Simulation summary

| compound | symmetry | case | functional | remark | surface energy [J/m2] |
|---|---|---|---|---|---|
| LaCo2B2C (114) | I4/mmm | - | r²SCAN+rVV10 | - | 1.83 |
| Nb12InSnSi4C6 (11-20) | P-6 | - | r2SCAN | - | 1.90 |
| Fe4Ni15Ge (001) | Cm | - | r2SCAN | - | 1.81 |
| Sr3MnTi4O12 | P42/nmc | (112) surface | r²SCAN+U | - | 1.56 |
| Ca3V2O8 | C2/m | (201) surface | r2SCAN | - | 0.71 |
| Al2Si2O7 (111) | C2/m | - | r2SCAN | perhaps lowered by a distortion | 0.70 |
| Sc2NiAs (112) | Pmc2_1 | no spin | r2SCAN | - | 1.37 |
| Y11AgNb3ReO28 (122) | P1 | - | r2SCAN | - | 0.87 |
| A15 Mo3Sn (100) | - | - | r2SCAN | - | 2.09 |
| AgMgGaSe3 (31-1) | Cm | - | r²SCAN+rVV10 | - | 0.54 |
| NaBa3Cu5Ag (001) | P2_1/m | - | r2SCAN | - | 0.27 |
| Mn2NiPd5 (221) | Cmmm | - | r2SCAN | - | 1.54 |
| CaSn (111) | Cmcm | - | PBEsol | - | 0.61 |
| Na2Sr4(O2)5 (20-1) | P2_1/c | - | r2SCAN | - | 0.45 |
| Cd2Be3Se4S (10-2) | P2_1 | - | r²SCAN+rVV10 | - | 0.55 |
| TiTa35InSi17C18 (0001) | P3m1 | - | r2SCAN | - | 2.60 |
| Ca4SiTe2 | Pnma | (102) surface | r2SCAN | - | 0.50 |
| Mg3HgTe4 | P-43m | (210) surface | r²SCAN+rVV10 | - | 0.45 |
| Ni7AlP | Pmmm | (115) surface, no spin | LDA | - | 2.24 |
| Cs2NaBiBr6 | Fm-3m | (111) surface | r²SCAN+rVV10 | - | 0.24 |
| double perovskite Ba2MgMoO6 (210) | - | - | r2SCAN | - | 1.18 |
| Rb2CdO2 | I4/mmm | (211) surface | r2SCAN | - | 0.25 |
| Zr2InC MAX phase | P63/mmc | (10-11) surface | r2SCAN | - | 1.89 |
| CaCdPd2Sn4O12 (011) | Pmmm | - | r²SCAN+rVV10 | may be polar | 1.61 |